Q: What does PET-OMAD-S (machine-learned potential) give for trigonal SnHf₂Sr₃O₉ in P3̄m1, no. 164 (+1.6% biaxial strain in the (0001) plane)?
A: The energy relative to the unstrained cell is 6.244 meV/atom and the mean in-plane stress, positive in tension is 4.536 GPa.

Q: What does MACE-MPA-0 (machine-learned potential) give for Mg2CdZnO4 in P4mm (-0.8% uniaxial strain along [110])?
A: The energy relative to the unstrained cell is 0.257 meV/atom and the uniaxial stress, positive in tension is -0.905 GPa.